DFT results

r2SCAN+rVV10 gives a C atom (in a molecule with no bond to the surface; bonded to 3 H and O; one of 3 alike) of intact adsorbed SiPh(OMe)3 on α-cristobalite SiO2(101) slab with single (Q3) silanols at a coverage of 4.9 nm⁻² (surface coverage 0.61 nm⁻²) a bond length d(C-H) of 1.09 angstrom, a bond length d(C-O) of 1.44 angstrom and a vertical distance above the highest heavy atom of the adsorbate-free surface of 1.4 angstrom.
RPBE//rev-vdW-DF2 predicts that the reaction AlF* + H* → Al* + HF* on Mo(110) (remark: the top lies below the separated reactants or products) has a ΔE‡ from the separately adsorbed reactants of 2.35 eV.
rev-vdW-DF2//r2SCAN+rVV10 predicts that the etch step *Pt + *F → PtF(g) (the Pt is an adatom, and takes F from the terrace) on Pt(111) with 0.9 F per nm² on its terrace (1.07 nm² cell) (remark: not checked against measurements; another form of the site takes a further ligand with no barrier; its electronic state is in doubt) has an energy change of the surface reaction up to the adsorbed products, without desorption of -0.97 eV.
r2SCAN on r2SCAN+rVV10 geometries predicts that an N atom (bonded to 2 C and Si, and to Ru of the surface; one of 2 alike) of intact adsorbed SiMe2(NMe2)2 on clean RuAl(110) (surface coverage 1.00 nm⁻²) (remark: the hole is probably overscreened in this small cell) has a final-state partial charge on N from Bader analysis, including the charge of the core hole of -1.30 e and a change in adsorbate Bader electron population from the ground state to the core-hole state (overestimates electron transfer) of 0.44.
rev-vdW-DF2 gives an adlayer of TiCp on N/Ti-terminated TiN(100) (surface cell area 1.34 nm²) (remark: not checked against measurements; at best metastable in rev-vdW-DF2) an adlayer formation energy per adsorbate at 3.0/nm², with bulk Ti, gaseous CH4 and gaseous H2 as reference states of 4.41 eV and an adlayer formation energy per adsorbate at 4.5/nm², with bulk Ti, gaseous CH4 and gaseous H2 as reference states of 4.68 eV.
r2SCAN gives an H atom (of a hydroxyl; nearest O at 0.986 and 1.78 Å; its O has In at 2.08 Å (which has 5 O), In at 2.26 Å (6 O), In at 2.59 Å (5 O)) at interstitial H (charge -1; as a hydroxyl; nearest metals In at 2.6 Å, In at 2.6 Å, In at 2.7 Å, Ga at 2.8 Å and In at 2.8 Å) in amorphous InGaZnO_x (In/Ga/Zn molar ratio 2/2/1) (remark: such values missed their lab check, which had only other elements; a learned potential made the glass; it may ionize in a larger cell; metals trap two of the electrons, and in HSE06 such forms are almost never as stable as charge +1) a ²H C_Q of 0.228 MHz and an asymmetry ηQ of the quadrupole coupling tensor of 0.06.
HSE06 on r2SCAN geometries gives an O atom (bonded to 1 In, 1 Ga and 1 Zn; 3.06 Å from the defect) at an O vacancy holding two H (charge 0; as two H on metals; the missing O was bonded to 3 In and 1 Zn; nearest metals In at 2.1 Å, In at 2.3 Å, Zn at 2.3 Å, In at 2.4 Å and Zn at 2.9 Å) in InGaZnO4 in the amorphous phase (remark: such values missed their lab check; a learned potential made the glass; includes a lasting rearrangement of the glass) a C_Q(¹⁷O) of -3.79 MHz.
transition-state theory on rev-vdW-DF2 predicts that an isolated Cr adatom on clean Ta-terminated θ-TaN(0001) (remark: the same calculation in r2SCAN+rVV10 missed its lab check on barriers; only a scale, as the barrier is under 3 kT) has a surface-diffusion hop rate per path, lowest-barrier direction, 250 °C of 1.4e+11 s⁻¹ and a surface-diffusion hop rate per path, lowest-barrier direction, 400 °C of 2.6e+11 s⁻¹.
RPBE + Boltzmann transport predicts that Ag2LiGe (Fm-3m, no. 225) (remark: the same calculation in r2SCAN missed its lab check) has a carrier mean free path of the electrons at 295 K, as the ρλ product over the electron-phonon resistivity of 8.44 nm and a current-weighted electron MFP at 295 K of 8.68 nm.
transition-state theory on ωB97M-V//r2SCAN+rVV10 gives the reaction HfCp(OMe)3 → HfC8H14O3(H)* (in which the surface's O-H bond parts, with what it took from the surface in brackets; HfCp(OMe)3 = (cyclopentadienyl)trimethoxohafnium) on a-Ta2O5 slab with 4.7 surface OH per nm² (A = 1.27 nm², P = 10 Pa) (remark: r2SCAN+rVV10 missed its lab check on sticking probabilities; from a constrained structure, not a true saddle; includes a rearrangement of the surface; one patch of a glass that a learned potential made; the product can fall back, so it assumes a further step that takes 1 s; the slab has a lower form; with estimated vibrations) a log10(r_net / s⁻¹) per site at 150 °C, competing reactions neglected of 0.3, a log10(r_net / s⁻¹) per site at 250 °C, competing reactions neglected of 0.4, a log10(r_net / s⁻¹) per site at 350 °C, competing reactions neglected of -0.9 and a log10(r_net / s⁻¹) per site at 450 °C, competing reactions neglected of -3.5.
r2SCAN gives an O vacancy in a TiN(111)/monoclinic HfO2(001)/TiN(111) stack (mixed Hf/Ti site (1 Hf, 3 Ti), 0.9 Å from the electrode's outermost plane at interface 2, 6.3×10¹³ cm⁻²) (remark: one site in one model) a defect-to-electrode electron transfer (Bader charge analysis) of 0.81 and a min. Hf-Ti dist. across vacancy of 2.84 angstrom.
r2SCAN on r2SCAN+rVV10 geometries predicts that one HF molecule in Si4O5N2 glass (most favorable site in one cell, center to nearest glass atom 2.57 Å before insertion, shortest contact after insertion 1.63 Å for H–O) (remark: not checked against measurements; a learned potential made the glass; for the intact gas, which may also react with the glass) has a solution energy (relative to the free gas, negative if bound) of -0.42 eV.
PBE0-D3(BJ) predicts that gaseous SeCl(NiPr2) has a d(Se-Cl), centre to ligand of 2.248 angstrom, a d(Se-N), centre to ligand of 1.762 angstrom, a partial charge on the central Se from IAO population analysis of 0.41 e and a Bader charge of the central Se atom of 0.70 e.
ωB97M-V//ωB97X-D3(BJ) predicts that the gas-phase dissociation HCOF⁻ → HCO⁻ + F (remark: not checked against measurements; the ion is at best metastable) has a fragmentation energy at 0 K of 4.19 eV.
r2SCAN + Boltzmann transport with a constant mean free path predicts that Ga2PdLu (Cmcm, no. 63) (r2SCAN-optimized geometry with lattice parameters a < c < b) (remark: this method missed its lab check) has a nH(295 K) from the magnitude of the mean Hall coefficient of 1.53 ×10²² cm⁻³ and a Hall mobility per nm of mean free path at 295 K of 2.67 cm² V⁻¹ s⁻¹.
HSE06 predicts that the Bi–vacancy pair (V(Ge)–Bi(Ge)) in diamond-cubic germanium (Fd-3m, no. 227) (spin state with total moment 2 μB for defect charge -1 and 1 μB for defect charge -2) (remark: the spin is unsure; depends on the cell's size; from an extrapolated curve; such barriers missed their lab check, and real ones can be far lower) has a classical activation energy for hole capture at charge -2, from the CC diagram of 0.94 eV.